Q: What does r2SCAN give for copper diffusing interstitially in trigonal V2N (divanadium nitride) in P-31m?
A: The Bader charge on Cu at the saddle point is -0.52 e, the μ(Cu) at the transition state is 0.0 μB, the relaxation volume at the saddle point is 11.9 Å³, the minimum Cu-V distance at the transition state is 2.08 Å and the minimum Cu-N distance at the transition state is 2.50 Å.